At the r²SCAN level, an unsaturated bond on a Ge atom bonded to three other Ge atoms, close to the interface of GeO2 on Ge(001) (1.5 Å into the Ge from interface 2, total charge 0, reaction: Ge• + HF → Ge-F + H) (remark: one path at one site in one model; the released atom ends up bonded, not free; not checked against measurements) shows a formation energy of the initial state from the neutral dangling bond and gas-phase HF of -0.33 eV, a saddle-point energy relative to the neutral dangling bond and HF at infinite separation of 1.23 eV and an energy of the reaction-path end point relative to the neutral dangling bond and HF at infinite separation of 0.76 eV.
At the ωB97M-V//ωB97X-D3(BJ) level, the reactant complex of the gas-phase abstraction Al(CH3)3 + CF3 → Al(CH2)(CH3)2 + CHF3 (doublet) (remark: not checked against measurements) shows a ΔH(298 K) relative to separated reactants of -14.0 kJ/mol.
At the HSE06 on r2SCAN geometries level, an In atom (bonded to 5 O at 2.04 to 2.44 Å) in amorphous oxide with a metal composition of In:Ga:Zn = 1:4:1 (melt-quench model no. 6, without defects) (remark: such values missed their lab check, which had only other elements; a learned potential made the glass) shows a ¹¹⁵In quadrupolar coupling constant C_Q of -298 MHz.
According to HSE06, oxygen incorporated on the nitrogen sublattice adjacent to magnesium incorporated on the boron sublattice in h-boron nitride (at the measured lattice, charge -1, spin 1/2, about Cs symmetry, nucleus: B with 3 N at 1.48 to 1.51 Å, with the most spin) has a CQ(¹¹B) of 0.96 MHz, an asymmetry parameter η of 0.60, a Voronoi spin population of the atom of 0.409 electrons, a l = 0 projected spin population in the atom's PAW sphere of 0.023 electrons and a site-projected net spin of p character (PAW sphere) of 0.183 electrons.
According to optB88-vdW//rev-vdW-DF2, CH2OH on C2H5-precovered Ru(10-15) (5.9 C2H5/nm²) (periodic surface cell of 1.35 square nanometres) (remark: the same calculation in rev-vdW-DF2 missed its lab check on clean surfaces; the layer rearranges into a higher form than its reference, and a lower one may exist; the layer has a lower arrangement that the search missed; the search may have missed a lower arrangement of the layer) has a formation energy relative to CH4(g), H2O(g) and H2(g) of 1.39 eV and an adsorption energy difference from the bare surface (positive if weaker) of 1.05 eV.
At the r2SCAN+rVV10 level, an MIM capacitor of t-phase (P42/nmc) Hf0.5Zr0.5O2 (100) with its N-terminated TiN(111) top and bottom electrodes shorted (8 cation planes thick, ordered alloy, clamped to the polar phase's lattice, pseudocubic indices, fourfold axis in the plane along the polar phase's long axis, rock-salt TiN strained to fit the film, abrupt single-domain model, planes counted from an interface, mean of both sides) (remark: not checked against measurements; the film didn't stay uniform, so its phase and any polarization are only the starting ones; an electrode reconstructed) shows an average cation Bader charge in cation layer 1 of 2.59 e, an average cation Bader charge in cation layer 2 of 2.65 e, an average cation Bader charge in cation layer 3 of 2.67 e and an average cation Bader charge in cation layer 4 of 2.66 e.
According to HSE06-D3(BJ)//r2SCAN+rVV10, the reaction O-VO(OiPr)2* + H2O → O-V(OH)2(OiPr)2* (addition across a double bond; following O-H* + VO(OiPr)3 → O-VO(OiPr)2* + iPrOH; the grafted V is bonded to one O of the surface) on α-cristobalite SiO2(101) with 4.9 single silanols per nm² (1.63 nm² cell) (remark: not checked against measurements; a higher saddle may lie on the way) has an activation barrier relative to the adsorbed state of 1.30 eV, a saddle-point energy relative to the separated reactants of 0.58 eV and an energy barrier of the reverse step of 0.17 eV.
At the r2SCAN+rVV10 level, the band of the twist of CH2 bonded to C and N (mixed with the wag of CH2 bonded to C and N; 3 modes per cell) at the reacting site after the step N-H* + Hf(NEtMe)4 → N-Hf(NEtMe)3* + HNEtMe on Si(100)-(2×1), with one NH2 and one H on each dimer, and every NH2 on the same side of the row (1.2 nm² cell) (remark: not checked against measurements; the product may have lower forms) shows an IIR per cell (E ⊥ surface) of 3.8 km/mol.
At the r2SCAN+rVV10 level, the reaction Ti(NMe2)3* → Ti(NMe2)2* + NMe2* (further dissociation; following Ti(NMe2)4 → Ti(NMe2)3* + NMe2*; the grafted Ti is bonded to one Ge of the surface) on bare Ge(100)-p(2×2), buckled-dimer reconstruction (1.28 nm² simulation cell) (remark: the reference surface isn't in its lowest form) shows a d(N–Ge) at the TS (bond formed) of 2.08 Å, a R(Ti-N) in the transition-state geometry, bond broken of 3.05 Å and a lower bound on the imaginary vibrational wavenumber of the transition state of 72 cm^-1.
At the HSE06 on r2SCAN geometries level, an O atom (neighbours Ga at 1.87 Å (which has 4 O), Ga at 1.95 Å (4 O), Zn at 2.07 Å (4 O), Zn at 2.16 Å (4 O); 2.89 Å from the defect) at an O vacancy (charge +2; the missing O was bonded to 3 Zn; nearest metals Zn at 2.1 Å, Zn at 2.7 Å, Zn at 2.7 Å, Ga at 3.2 Å and Zn at 3.3 Å) in amorphous gallium zinc oxide with an atomic Ga:Zn ratio of 1:2 (remark: such values missed their lab check; a learned potential made the glass; includes a lasting rearrangement of the glass) shows a C_Q (e²qQ/h) of ¹⁷O of 2.93 MHz and an electric field gradient asymmetry parameter of 0.86.
According to DD-PBE0, an O vacancy holding one H in amorphous In-Nb oxide (In:Nb = 5:1) (mean over sites) (remark: a learned potential made the glass; not checked against measurements) has a reaction energy (eV/H) for vacancy filling from gaseous H2, empty q = 0, filled q = +1, Fermi level pinned at the CBM, negative = favorable of 0.10 eV and a reaction energy (eV/H) for vacancy filling from gaseous H2, empty q = +2, filled q = +1, Fermi level pinned at the CBM, negative = favorable of -0.34 eV.
According to rev-vdW-DF2 on r2SCAN+rVV10 geometries, the reaction Si-O + H2S → Si-SH + H-O of one molecule with one Si-O bond in organosilicate glass (SiCOH) with CH3/Si = 1/3 (Si30C10O55H30 model) (one scissile bond of 1.62 Å selected for a low-lying transition state, with 4 O around the target Si and 2 Si around the leaving O, whose other bond is at 122° to it) (remark: barely checked against measurements; the glass is a bond-switching model; probably about 0.2 eV too low, to judge by coupled cluster on molecules) has a transition-state energy relative to the gas-phase molecule and pristine glass of 1.11 eV and an activation energy Ea from the lowest-energy pre-reaction state at the bond of 1.58 eV.
According to harmonic transition-state theory on rev-vdW-DF2, the reaction N2H4* → 2 NH2* on Mo(110) precovered with 1.1 PhMe per nm² (periodic surface cell of 1.75 square nanometres) (remark: this method missed its lab check on clean surfaces' barriers; any barrier to entering the layer is left out) has a log₁₀ of the reaction probability per gas-surface collision at 300 °C, without blocking by the layer of 0.0.
At the r²SCAN level, a Ga atom (with a share of the trapped electrons; neighbours O at 1.85, 1.94, 2.01 and 2.19 Å; nearest metal Ga at 2.49 Å; 1.51 Å from the defect) at an O vacancy (charge 0; the missing O was bonded to 3 Ga; nearest metals Ga at 1.5 Å, Ga at 1.5 Å, Ga at 2.0 Å, Ga at 3.2 Å and Zn at 3.3 Å) in amorphous gallium zinc oxide with an atomic Ga:Zn ratio of 5:1 (remark: not checked against measurements; a learned potential made the glass; with the core hole its sign may differ) shows an initial-state chemical shift of the Ga 1s binding energy from its mean in the defect-free film of -0.32 eV and a defect-induced initial-state shift in the Ga 1s binding energy of the same atom of -0.45 eV.
According to HSE06, silver incorporated on the scandium sublattice in C-type scandium(III) oxide (substitutional 8a site bonded to 6 O, mean bond length at the site 2.12 Å, atoms exchanged with the pure elemental phases) (remark: a hybrid suits this metal reservoir poorly; not checked against measurements) has a midgap formation energy of 9.68 eV, a q minimizing the formation energy E_f(q) at EF = Eg/2 above the VBM of -2 e, a formation energy in the +2 charge state with the Fermi level at the valence band maximum of 9.03 eV, a formation energy in the +1 charge state with the Fermi level at the valence band maximum of 9.76 eV, a formation energy in the 0 charge state with the Fermi level at the valence band maximum of 10.89 eV and a formation energy in the -1 charge state with the Fermi level at the valence band maximum of 12.77 eV.
According to r2SCAN ΔSCF on r2SCAN+rVV10 geometries, a Ta atom (bonded to 5 N, and to N of the surface) of intact adsorbed Ta(NMe2)5 on clean (0001) surface of β-Si3N4 (at a coverage of 0.67/nm²) (remark: not checked against measurements; the surface is metastable, as it has a lower form; at best metastable, as a reacted form is lower; less sure, as electrons probably drifted into a level that the hole pulls down; less sure for a transition metal in a compound) has a ΔBE of Ta 4f7/2 vs. 5-fold N-coordinated Ta in gas-phase Ta(N(CH3)2)5 of 2.04 eV and a final-state (screening) part of the Ta 4f7/2 shift (relative to Ta bonded to 5 N in gaseous Ta(NMe2)5) of -1.16 eV.
At the r²SCAN level, an O atom (bonded to 2 In and 2 Ga at 1.99 to 2.48 Å) in amorphous indium gallium oxide with an atomic In:Ga ratio of 2:1 (melt-quench model no. 8, without defects) (remark: such values missed their lab check; a learned potential made the glass) shows a C_Q (e²qQ/h) of ¹⁷O of 2.37 MHz and an electric field gradient asymmetry parameter of 0.46.
According to r2SCAN+rVV10, AlMe2(OiPr) adsorbed on fluorinated anatase TiO2(101), with 5.2 terminal F and 5.2 bridging F per nm² (adsorbed as the whole molecule, 0.86 per square nanometre) has a sum of the net atomic Bader charges over the adsorbate of 0.34 e and a vacuum level shift upon adsorption of -0.92 eV.
According to HSE06 on r2SCAN geometries, Mg_Ga at the Ga core of the 90° Shockley partial dislocation in cubic gallium antimonide (GaSb) (F-43m) (Burgers vector 1/6⟨112⟩, line along ⟨110⟩, glide plane (111), core structure: glide set, with the double-period reconstruction, one defect per 17.3 Å of line) (remark: not checked against measurements; an electronic state is unsure) has a stable q (core site, EF − EV = Eg/2) of -1 e and a ground-state charge of the defect in bulk material away from the dislocation, EF at the middle of the band gap of -1 e.
According to r²SCAN, H_i in a-Al-Sn-Zn-O (Al:Sn:Zn = 1:2:4) (q = -1, O–H group with O–Zn = 2.07, 2.09, 2.10 Å and H···O = 2.07 Å to the next O) (remark: a learned potential made the glass; this method's wavenumbers just missed their lab check) has a harmonic wavenumber of the O–H stretching mode of 3615 cm^-1, a r(O–H) of 0.971 Å and a net Bader charge of H of 0.58 e.
At the ωB97M-V/SMD//B3LYP-D4 level, the aqueous cleavage of the Si-Si bond of SiH3-SiH3 (a cluster model of silicon) by F⁻ (explicit solvation by 4 further H2O, 1 mol dm⁻³ etchant, by an associative mechanism) (remark: this method missed its lab check) shows a Gibbs free energy change from the separated reactants to the product complex at 25 °C of -42.6 kJ/mol.
At the r2SCAN+rVV10 level, wz-Al0.67Sc0.33N with a cation-site Y concentration of 16.7% ((0001) film, 0% epitaxial strain, one Al24Sc16Y8N48 SQS supercell) shows a mean net Bader charge of Y of 1.97 e.
At the HSE06 on r2SCAN geometries level, an O atom (bonded to 1 In and 2 Ga at 1.81 to 2.30 Å) in amorphous indium gallium oxide with an atomic In:Ga ratio of 1:5 (melt-quench model no. 3, without defects) (remark: such values missed their lab check; a learned potential made the glass) shows a C_Q (e²qQ/h) of ¹⁷O of 5.86 MHz.
At the r2SCAN+rVV10 level, a top Al atom (originally bonded to 6 F) carrying 3 NH2 (the surface has 3 F fewer) on α-AlF3(01-12) at the hexacoordinated surface site (in-plane supercell area: 1.92 nm2) shows a net Bader charge on the Al atom of 2.56 e, a total Bader charge on the ligands of -2.35 e, an outward shift of the Al atom of -0.03 Å, a minimum Al-surface bond length of 1.77 Å and a remaining back-bond count of the Al atom to the surface of 2.
At the r²SCAN level, tin incorporated on the aluminum sublattice in zincblende aluminum arsenide (F-43m) (charge +1, atom: Al with 4 As at 2.45 to 2.47 Å, 4.1 Å from the defect) shows a ground-state Bader charge of Al of 1.99 e and a defect-induced change in the Bader charge on aluminum of 0.00 e.
At the LAK on r2SCAN geometries level, a Ga atom (bonded to 4 O; to 5 O without the defect; 3.93 Å from the defect) at an O vacancy with one H 2.3 Å away (charge -1; as H on metal; the missing O was bonded to 3 In and 1 Ga; the metals nearest to the vacant site are In at 1.9 Å, In at 1.9 Å, Ga at 2.1 Å, In at 2.6 Å and Ga at 3.6 Å) in am-InGaZnO4 (remark: such values missed their lab check; a learned potential made the glass; it may ionize in a larger cell; metals trap two of the electrons, and in HSE06 such forms are almost never as stable as charge +1) shows a quadrupole interaction constant C_Q of the ⁷¹Ga nucleus of 19.5 MHz.
At the HSE06 level, interstitial O near SiO2 on the (0001)/(000-1) faces of 4H-SiC, model 3 (a-SiO2 on 4H-SiC(0001), Si face, interface 1, 2.8 Å into the SiO2, neighbours 2 Si at q = 0, 2 Si at q = -2) (remark: one site in one model; this method missed its lab check) shows a (-1/-2) charge transition level above the VBM of 4H-SiC of 2.01 eV, an ε(-1/-2) relative to the conduction band minimum of 4H-SiC, measured downward of 1.13 eV, a (-1/-2) charge transition level above the VBM of amorphous SiO2 of 4.61 eV and a separation between the amorphous SiO2 conduction-band edge and the -1/-2 trap level, EC − Et of 2.86 eV.
According to HSE06, bromine incorporated on the selenium sublattice in orthorhombic antimony(III) selenide (Wyckoff 4c, CN = 3 (Sb), d_avg = 2.76 Å) (remark: a lower state may be missing; this method missed its lab check) has a (+/-) thermodynamic transition level above the valence band edge of 1.25 eV and a (+/-) thermodynamic transition level below the conduction band edge of 0.19 eV.
At the r2SCAN on HSE06 geometries level, an interstitial hydrogen atom adjacent to scandium incorporated on the zirconium sublattice in monoclinic zirconium oxide (P21/c) (charge +1, spin 1/2, about C1 symmetry, nucleus: O with 2 Zr at 2.18 to 2.21 Å and 1 Sc at 2.27 Å, with the most spin) (remark: a lower, rearranged state exists; in a test radical the isotropic part was over 25% off the all-electron value) shows an isotropic ¹⁷O hyperfine constant A_iso of -82.1 MHz and an A_dip(¹⁷O) (A∥ = A_iso + 2A_dip) of -105 MHz.
At the RPBE on r2SCAN geometries level, a recoiling S atom in MoS2 (2H polytype, bonded to 3 Mo, 150-atom cell at 0 K, at r2SCAN+rVV10's lattice, kicked about 3° off the line of one of its bonds, away from that neighbour, 98° from pointing at a bonded neighbour, 133° from the c axis, on a line that passes 0.2 Å from the S atom 4.8 Å ahead, one trajectory after a recoil of 9.09 eV) (remark: not checked against measurements) shows a max. PE over trajectory frames (perfect lattice taken as zero) of 7.94 eV.
According to LDA, (Mg, Hf)-codoped w-GaN with Mg on 8.33% and Hf on 8.33% of cation sites (0% biaxially strained (0001) film, disorder represented by a single Ga40Mg4Hf4N48 SQS, concerted polarization flip through the flat-layered hexagonal structure) (remark: the same calculation in r2SCAN+rVV10 missed its lab check; real films switch at far lower fields) has an intrinsic Ec from the steepest slope of the path (forward) of 35.4 MV/cm and a theoretical intrinsic coercivity from the steepest slope of the polarization-reversal path, backward of 35.4 MV/cm.
According to r2SCAN + T-matrix and Boltzmann transport, an interstitial aluminum atom in 4H-silicon carbide (4H, q = +1, n_def = 1×10²⁰ cm⁻³, T = 300 K, RTA without phonon-carrier scattering) (remark: this method missed its lab check on dopants that give free carriers; the defect's scattering is probably a little low) has a phonon frequency at 50% cumulative lattice thermal conductivity of 2.6 THz and a phonon mean free path at 50% cumulative thermal conductivity of 1600 nm.